1. orthorhombic KNbO3, +2.25% shear strain between [001] and [100]: r²SCAN minimum optical phonon frequency ω_min at the Γ point (imaginary modes negative) 143.9 cm^-1, ⟨ε_∞⟩ 4.849, directionally averaged long-wavelength refractive index 2.202 [experiment: unstrained KNbO3 (Amm2): electronic permittivity 4.5 (single crystal, at 1060 nm, square of refractive index at 1.06 um), refractive index 2.3]
2. MnPb2 (I4/mcm), +1.5% shear strain between [110] and [001]: GGA-PBEsol minimum optical phonon frequency ω_min at the Γ point (imaginary modes negative) 52.25 cm^-1